HSE06 on r2SCAN geometries gives an O atom (bonded to 2 In and 1 Ga; 2.81 Å from the defect) at an O vacancy (charge 0; the missing O was bonded to 4 In; nearest metals In at 1.7 Å, In at 2.1 Å, In at 2.2 Å, In at 2.4 Å and Ga at 3.4 Å) in amorphous In-Ga-Zn-O (In:Ga:Zn = 3:1:2) (remark: such values missed their lab check; a learned potential made the glass; includes a lasting rearrangement of the glass) a NQCC C_Q for ¹⁷O of 4.40 MHz. r2SCAN meta-GGA gives an O atom (bonded to 2 In and 1 Ga; 3.22 Å from the defect) at interstitial H (charge +1; as a hydroxyl; nearest metals Ga at 2.5 Å, Ga at 2.5 Å, Zn at 2.6 Å, In at 2.9 Å and In at 3.2 Å) in a-InGaZnO4 (low density, 4.75 g/cc) (remark: such values missed their lab check; a learned potential made the glass; the structure isn't a minimum in HSE06) a NQCC C_Q for ¹⁷O of 5.17 MHz and an asymmetry parameter η of the electric field gradient tensor of 0.71. r2SCAN meta-GGA gives an O atom (bonded to 2 In and 2 Ga; 2.72 Å from the defect) at an O vacancy holding one H (charge -1; as H on metal; the missing O was bonded to 1 In, 1 Ga and 2 Zn; nearest metals Ga at 1.5 Å, In at 1.9 Å, Zn at 2.2 Å, In at 3.0 Å and In at 3.6 Å) in amorphous In-Ga-Zn oxide (In:Ga:Zn = 2:1:2) (remark: such values missed their lab check; a learned potential made the glass; metals trap two of the electrons, and in HSE06 such forms are almost never as stable as charge +1) a NQCC C_Q for ¹⁷O of -2.72 MHz and an asymmetry parameter η of the electric field gradient tensor of 0.85. r2SCAN meta-GGA predicts that an O atom (bonded to 1 In, 1 Ga and 2 Zn; 2.72 Å from the defect) at interstitial H (charge -1; as a hydroxyl; nearest metals In at 2.5 Å, In at 2.6 Å, Zn at 2.6 Å, Zn at 2.8 Å and In at 2.9 Å) in amorphous In-Ga-Zn-O (In:Ga:Zn = 1:1:2) (remark: such values missed their lab check; a learned potential made the glass; metals trap two of the electrons, and in HSE06 such forms are almost never as stable as charge +1) has a NQCC C_Q for ¹⁷O of 2.30 MHz and an asymmetry parameter η of the electric field gradient tensor of 0.48.